Computed values

crystal	symmetry	system	functional	remark	result
pristine rutile TiO$_{2}$(110)	-	surface Ti atom (bonded to 5 O, and to N of the adsorbate; 1.1 Å below the adsorbate-free surface's top heavy atom) beside the adsorbed product of the step Hf(NMe2)4 → Hf(NMe2)3* + NMe2*, adsorption density 0.87 nm⁻²	r2SCAN on r2SCAN+rVV10 geometries	the product may have lower forms; less sure, as electrons probably drifted into a level that the hole pulls down	atoms-in-molecules (AIM) charge on Ti with the core vacancy present and its charge counted 2.04 e
isolated slab with 6 metal-atom layers built from bulk P21/c HfO$_{2}$ in the (001) orientation	-	surface excess of 2 O per 26 Å² on each side, as peroxo species	PBEsol on r2SCAN+rVV10 geometries	not checked against measurements	γ$_{surf}$ (mean of both faces, relative to the crystal and free O2 at 0 K) 1.92 J m-2; excess energy over the bulk monoclinic (P21/c) polymorph and free O$_{2}$ molecules at 0 K 525.3 meV per cation; energy of the peroxide-bearing film minus that of the bare film and the O$_{2}$ consumed, per added O 0.178 eV; abs(E$_{vac}$(top face) − E$_{vac}$(bottom face)) 0.00 eV
silicon (001)-2x1 passivated with hydrogen except at the sites involved	-	reaction SiH2Br2(g) → SiH2Br* + Br* (dissociative adsorption) at the two atoms of one dimer (bare Si and bare Si), periodic cell with a 2.36 nm² cross section	transition-state theory on HSE06-D3(BJ)//r2SCAN+rVV10	r2SCAN+rVV10 missed its lab check on barriers	log10 of the reaction rate per free site (s⁻¹) from the gas phase at 1 Torr and 600 °C 4.3; log10 of the reaction rate per free site (s⁻¹) from the gas phase at 1 Torr and 800 °C 3.7; log10 of the reaction rate per free site (s⁻¹) from the gas phase at 1 Torr and 1000 °C 3.4
the gas-phase dissociative ionization e⁻ + TiHCl2 → TiHCl⁺ + Cl + 2 e⁻	-	-	CCSD(T)//ωB97X-D3(BJ)	not checked against measurements	0 K thermochemical threshold energy 12.55 eV
a-SiC:H with 42 at.% H (modeled as Si$_{40}$C$_{44}$H$_{60}$)	-	reaction Si-Si + H2 → Si-H + H-Si of one molecule with one Si-Si bond, attack on Si bonded to 3 C and 1 Si at one representative 2.41 Å bond, displacing Si bonded to 3 C and 1 Si at 100°, 104° and 118° to the breaking bond	transition-state theory on r2SCAN+rVV10	not checked against measurements; the glass is a bond-switching model; other bonds change too; the highest of 4 saddles; the molecule is no longer intact at the start; the search may have missed a lower form; no tunnelling or back reaction	log10 prefactor (s⁻¹, incl. ZPE term, 25 °C) 14.8; intrinsic rate constant at 400 °C with the molecule in place at the bond (log10 of the value in s⁻¹) -2.1; log10 prefactor (s⁻¹, incl. ZPE term, 400 °C) 14.1; intrinsic rate constant at 900 °C with the molecule in place at the bond (log10 of the value in s⁻¹) 4.6; log10 prefactor (s⁻¹, incl. ZPE term, 900 °C) 13.9
clean (0001) surface of cobalt	-	reaction Hf(NO3)4 → HfN4O12* (with its ring open), lateral cell area: 0.84 nm²	rev-vdW-DF2//r2SCAN+rVV10	r2SCAN+rVV10 missed its lab check on barriers; a lower path may exist	apparent activation energy relative to the separated reactants -2.06 eV
zinc-blende GaAs	-	silicon dopant on an arsenic site (SiAs), q = -1	DFT (r2SCAN)	-	silicon–gallium distance for the 4 closest gallium neighbors 2.38 Å; k$_{stretch}$(Si–Ga) for the 4 nearest Ga atoms 7.8 eV/Å²
amorphous SiO$_{2}$ with a surface OH density of 4.1 nm⁻²	-	F atom (in F4W; bonded to W; one of 4 alike) of the adsorbed product of the step O-H* + O-WF5* → (O)2WF4* + HF (earlier: WF6 binds at O-H and loses F as HF), adsorption density 0.69 nm⁻²	r2SCAN ΔSCF on r2SCAN+rVV10 geometries	not checked against measurements; one small patch, and a learned potential made the glass; the surface is metastable, as it has a lower form; the product may have lower forms	F 1s CLS vs. W-bonded F in gas-phase WF$_{6}$ -1.88 eV; F 1s initial-state shift vs. W-bound F in WF$_{6}$(g) -0.83 eV; electronic relaxation part of the fluorine 1s XPS shift, referenced to F attached to W in WF$_{6}$ vapour -1.05 eV
amorphous Si$_{3}$N$_{4}$, surface groups: 4.3 NH$_{2}$/nm² + 4.3 NH/nm²	-	bis(acetylacetonato)dioxomolybdenum adsorbed on a full inhibitor layer of acetic acid (bound by AcOH + NH2* → C2H3O2* + NH3; 4.3 per nm²), less one molecule per cell,, lateral cell area: 1.16 nm²	transition-state theory on optB88-vdW//r2SCAN+rVV10	not checked against measurements; crowded by its periodic images; one patch of a glass that a learned potential made; the slab has a lower form; with estimated vibrations	activation energy of non-dissociative desorption at 250 °C (Arrhenius) 1.22 eV; log10 of the rate constant for non-dissociative desorption in s⁻¹ at 150 °C 4.0; log10 of the rate constant for non-dissociative desorption in s⁻¹ at 250 °C 6.8; log10 of the rate constant for non-dissociative desorption in s⁻¹ at 350 °C 8.7
amorphous indium gallium oxide with an atomic In:Ga ratio of 1:5	-	H atom (neighbours Ga at 1.96 Å (which has 4 O); nearest O at 2.62 and 2.63 Å; H at 0.884 Å) at an O vacancy holding two H (charge +1; as H2; the missing O was bonded to 3 Ga; nearest metals Ga at 2.2 Å, Ga at 2.2 Å, Ga at 2.5 Å, In at 3.5 Å and Ga at 3.7 Å)	DFT (r2SCAN)	a learned potential made the glass; it may ionize in a larger cell; this form is never the stable one in HSE06	s contribution to the local spin moment in the PAW sphere 0.040 electrons
atomic H adsorbed on bare Cu(111)	-	coverage 1.14 per nm²	rev-vdW-DF2	-	d$_{min}$(H_ads-Cu_surf) 1.74 Å
cubic (zinc-blende) ZnS(110) with H$_{2}$S adsorbed two-thirds molecularly and one-third dissociatively as SH and H, at one molecule per surface Zn site	-	band of the S-H stretch of SH bonded to Zn (mixed with the S-H stretch of SH2 bonded to Zn; the higher in wavenumber of 2 such; one mode per cell), lateral cell size 1.2 nm²	DFT-PBEsol	not checked against measurements	integrated IR absorption intensity per cell, polarised along the surface normal 0.0 km/mol
InGaZnO$_{4}$ with an amorphous structure	-	O atom (bonded to 2 In and 2 Ga; 2.56 Å from the defect) at an O vacancy (charge +2; the missing O was bonded to 1 In, 2 Ga and 1 Zn; nearest metals Ga at 2.2 Å, Ga at 2.2 Å, In at 2.3 Å, Zn at 2.7 Å and In at 3.3 Å)	DFT (r2SCAN)	such values missed their lab check; a learned potential made the glass; the sign means little, as η is near 1	¹⁷O C_Q 1.43 MHz; η$_{Q}$ 0.92
otherwise H-terminated Si(001)-(2×1) with rebonded SB steps	-	reaction GeH4(g) → GeH3* + H* (dissociative adsorption; GeH3 goes to the Ge atom and H to the Si atom) at two neighbouring rebonded atoms at a step's foot (bare Si and bare Ge), 4.73 nm² slab cell	HSE06-D3(BJ)//r2SCAN+rVV10	not checked against measurements	reactant adsorption energy (negative if bound) -0.48 eV; energy of the product relative to the separated reactants -2.53 eV
the Pt vacancy on Pt-terminated I4/mmm Pt2Si(101)	-	ideal cut, lowest-energy termination	RPBE	not checked against measurements; this ideal face wouldn't be stable in equilibrium	effective formation energy E$_{f}$,eff at T = 300 °C, referenced to the stoichiometric bulk -0.09 eV
Al	#225	(111) cleavage with Cr replacing Al atoms at the fracture plane, 1 Cr per 4 primitive in-plane unit cells (planar density 3.63 × 10¹⁴ cm⁻²), electrically neutral cell, fracture plane between layers initially 2.30 Å apart	DFT (r2SCAN)	-	unrelaxed E$_{sep}$ (opening δ = 2.2 Å) 1.796 J m-2; unrelaxed cleavage energy at full separation 2.001 J m-2
AlN (wurtzite), Zn content 12.5% and Si content 12.5% of cation sites	-	no applied stress, one SQS realization with cell contents Al$_{36}$Zn$_{6}$Si$_{6}$N$_{48}$, uniformly poled (one domain)	r2SCAN+rVV10	not checked against measurements	e$_{33}$ 1.27 C m⁻²; e$_{31}$ -0.55 C m⁻²; e$_{15}$ -0.32 C m⁻²; e31,f -0.91 C m⁻²
N–Si bond cleavage in adsorbed SiN, leaving N* and Si*, on Al$_{3}$Ta(110) with Al termination	-	-	RPBE//rev-vdW-DF2	not checked against measurements	reaction energy for separately adsorbed reactants and products 0.82 eV
Si3Ge (P-4m2) with Al on 1.04% of the Si sites (3.8×10²⁰ cm⁻³)	-	ordered alloy, periodic array of neutral dopants, site beside 2 Si and 2 Ge, at the undoped r2SCAN lattice, site symmetry mm2, no spin-orbit coupling	LAK on r2SCAN geometries	not checked against measurements; another form is close in energy, and other methods may prefer it	rigid-band E$_{V}$ − E$_{F}$ of the undoped host at the same hole density 0.182 eV; DOS at the Fermi level in the rigid-band approximation (undoped host, same hole density) 3.4e+21 per eV per cm³
wurtzite-type AlN with indium substituted on 8.33% of the cation sites	-	ε = -3% (biaxial), (0001) film, Al$_{44}$In$_{4}$N$_{48}$ SQS supercell, collective wurtzite-to-wurtzite inversion via the layered-hexagonal geometry	DFT (r2SCAN)	not checked against measurements	energy barrier to polarisation reversal, ΔE$_{b}$ 722.3 meV per formula unit; total energy change on polarization reversal with the dopant configuration frozen 0.1 meV per formula unit; spontaneous polarization P$_{s}$ (half the switched charge along c) 146.7 μC/cm²
the reaction HCOOH* → HCOO* + H* on Mo(110) precovered with 1.7 PhEt per nm²	-	1.75 nm² cell, PhEt: ethylbenzene	optB88-vdW//rev-vdW-DF2	the same calculation in rev-vdW-DF2 missed its lab check on clean surfaces' barriers; the search may have missed a lower arrangement of the layer; the clean surface's cell may differ in width	change in transition-state energy from the clean surface, with both energies relative to the gas -0.07 eV
bare Ru(0001)	-	reaction RuO4 → RuO3* + O* at a full inhibitor layer of methanethiol (bound by MeSH → CH3S* + ½ H2; 6.3 per nm²), 1.57 nm² cell	optB88-vdW//r2SCAN+rVV10	not checked against measurements; an unconfirmed saddle; other bonds change too; the inhibitors move aside, over an unknown barrier	apparent activation energy relative to the separated reactants -2.11 eV; ΔE$_{TS}$, inhibited minus uninhibited surface, each at its best site 2.45 eV
cubic BAs	#216	lanthanum dopant on a boron site (LaB)	G0W0 from r2SCAN + r2SCAN relaxation energies	not converged with the cell's size; less sure for a partly filled d or f shell; not checked against measurements	(+1/0) defect level above the top of the valence band 0.47 eV
TaC	#225	Zn$_\text{i}$ migration	PBEsol on r2SCAN geometries	not checked against measurements	E$_{m}$ (3D) 2.31 eV; E$_{sol}$ of Zn at the highest saddle point (μ_Zn = E$_{bulk}$) 10.45 eV
the reaction SiH2Cl2* → SiH2Cl* + Cl* on Si-terminated NiSi2(111)	-	-	harmonic transition-state theory on rev-vdW-DF2	this method missed its lab check on barriers	log10 of the rate constant of the forward reaction in s⁻¹ at 200 °C 6.2; log10 of the rate constant of the forward reaction in s⁻¹ at 300 °C 7.2; log10 of the rate constant of the forward reaction in s⁻¹ at 400 °C 8.0; log10 of the backward rate constant in site⁻¹ s⁻¹ at 300 °C and unit coverages -0.2; log10 of the probability of reaction per surface impingement from the gas at 300 °C -5.7
In-Ga-Zn oxide (amorphous, 2:1:1 metal atomic ratio)	-	O atom (bonded to 3 In and 1 Ga; 3.07 Å from the defect) at interstitial H (charge +1; as a hydroxyl; nearest metals Zn at 2.4 Å, Ga at 2.5 Å, In at 2.7 Å, Zn at 2.8 Å and Ga at 3.1 Å)	HSE06 on r2SCAN geometries	such values missed their lab check; a learned potential made the glass	¹⁷O C_Q 3.48 MHz
fifth transition state in the aqueous cleavage of the Ta-O bond of TaO(OH)2-OTaO(OH)2 (a cluster model of Ta2O5) by H2O2 (keeping its O-O bond)	-	3 further explicit waters, etchant at 1 mol/L, a path on which the metal first binds the new group; at this point: Ta-O breaks	ωB97M-V/SMD//B3LYP-D4	-	WBI(Ta–O_leaving) 0.08; central Ta atomic charge (IAO) 2.02 e; net atomic charge of the leaving O from IAO population analysis -0.80 e
dissociation of adsorbed CH$_{3}$CH into adsorbed CH$_{2}$CH and H on Rh(111)	-	-	rev-vdW-DF2	-	d(C–H) at the transition state for the bond being cleaved 1.55 Å; abs(ν$_{imag}$) at the TS, rigid slab 840 1/cm; total net Bader charge of the adsorbed species in the TS geometry -0.13 e; ZPE correction to the forward barrier -0.10 eV
wz-AlN with In on 25% of all cation sites, ordered into alternate cation layers along c	-	mechanically free, Al$_{36}$In$_{12}$N$_{48}$ cell, lowest of the unconstrained pathways found for reversing the polarization of 48 formula units	HSE06 on r2SCAN+rVV10 geometries	not checked against measurements	energy barrier to polarisation reversal, ΔE$_{b}$ 99.7 meV per formula unit
polar orthorhombic (Pca21) HfO$_{2}$ with Sc on 12.5% of the cation sites and compensating vacancies on 3.12% of the O sites	-	(111) film, -2% biaxial strain, one Hf$_{28}$Sc$_{4}$O$_{62}$ SQS	DFT-PBEsol	not checked against measurements	a-axis lattice constant 5.153 Å; cell parameter b 5.000 Å; lattice constant c 5.039 Å
Li2AgSn	Fm-3m	r2SCAN structure	hybrid DFT (HSE06)	the lattice has imaginary phonons at 295 K in one or more functionals	average Fermi velocity 11.9 ×10⁵ m/s
WN	Pm-3m	Au substituting for N	DFT (r2SCAN)	-	partial charge on gold from Bader analysis -0.47 e; magnetic moment on the Au atom 0.0 Bohr magnetons; V$_{rel}$ 12.8 Å3; nearest Au–N separation 2.37 Å; nearest Au–W separation 2.55 Å